Computed values

compound, system, functional, remark, result
Ge-doped tetragonal Hf0.5Zr0.5O2 (P42/nmc) with 6.25% of the cation sites substituted, "-1% biaxial strain relative to the polar phase's (001) plane, lowest-energy orientation for this phase, one Hf15Zr15Ge2O64 SQS cell", r2SCAN+rVV10, -, effective coordination number of germanium 4.0; average bond distance of Ge to its bonded neighbors 1.789 Å; effective coordination number of hafnium 6.3; average bond distance of Hf to its bonded neighbors 2.114 Å; effective coordination number of zirconium 6.6; average bond distance of Zr to its bonded neighbors 2.137 Å
ZrO2 in the antipolar Pbca structure with a cation-site Ge doping level of 6.25%, "+1% biaxial strain relative to the polar phase's (001) plane, lowest-energy orientation for this phase, one Zr30Ge2O64 SQS cell", r2SCAN+rVV10, -, effective coordination number of germanium 5.8; average bond distance of Ge to its bonded neighbors 1.956 Å; effective coordination number of zirconium 6.7; average bond distance of Zr to its bonded neighbors 2.156 Å; effective coordination number of oxygen 3.3; average bond distance of O to its bonded neighbors 2.137 Å
ZrO2 in the antipolar Pbca structure with a cation-site Ge doping level of 9.38%, "no applied stress, one SQS realization with cell contents Zr29Ge3O64", r2SCAN+rVV10, -, effective coordination number of germanium 5.3; average bond distance of Ge to its bonded neighbors 1.912 Å; effective coordination number of zirconium 6.8; average bond distance of Zr to its bonded neighbors 2.145 Å; effective coordination number of oxygen 3.3; average bond distance of O to its bonded neighbors 2.114 Å
Ge-doped tetragonal Hf0.5Zr0.5O2 (P42/nmc) with 25% of the cation sites substituted, "no applied stress, one SQS realization with cell contents Hf12Zr12Ge8O64", r2SCAN+rVV10, "the tetragonal cell is distorted, and is tetragonal only on average", effective coordination number of germanium 4.7; average bond distance of Ge to its bonded neighbors 1.851 Å; effective coordination number of hafnium 6.1; average bond distance of Hf to its bonded neighbors 2.104 Å; effective coordination number of zirconium 6.2; average bond distance of Zr to its bonded neighbors 2.124 Å
Hf0.5Zr0.5O2 in the antipolar Pbca structure with a cation-site Ge doping level of 9.38%, "no applied stress, one SQS realization with cell contents Zr15Hf14Ge3O64", r2SCAN+rVV10, -, effective coordination number of germanium 5.3; average bond distance of Ge to its bonded neighbors 1.911 Å; effective coordination number of hafnium 6.8; average bond distance of Hf to its bonded neighbors 2.131 Å; effective coordination number of zirconium 6.7; average bond distance of Zr to its bonded neighbors 2.144 Å
a (001) superlattice of rutile TiO2 and GeO2, "1 and 1 cation planes in turn, stress-free, space group Cmmm", r2SCAN+rVV10, not checked against measurements, Ge effective coordination number 6; largest Ge displacement magnitude u_max from ideal positions 0.00 Å; largest O displacement magnitude u_max from ideal positions 0.03 Å
polar o-phase of Hf0.5Zr0.5O2 (Pca2_1) with Ge substituting 3.12% of the cations and 3.12% of the O sites left vacant without charge compensation, "no applied stress, one SQS realization with cell contents Zr16Hf15GeO62", r2SCAN+rVV10, -, effective coordination number of germanium 1.8; average bond distance of Ge to its bonded neighbors 2.028 Å; effective coordination number of hafnium 6.6; average bond distance of Hf to its bonded neighbors 2.126 Å; effective coordination number of zirconium 6.5; average bond distance of Zr to its bonded neighbors 2.138 Å
"HfO2 (Pbcn, SG 60) with germanium at 18.8% of cation sites", "no applied stress, one SQS realization with cell contents Hf26Ge6O64", r2SCAN+rVV10, -, effective coordination number of germanium 5.8; average bond distance of Ge to its bonded neighbors 1.921 Å; effective coordination number of hafnium 5.8; average bond distance of Hf to its bonded neighbors 2.074 Å; effective coordination number of oxygen 2.8; average bond distance of O to its bonded neighbors 2.035 Å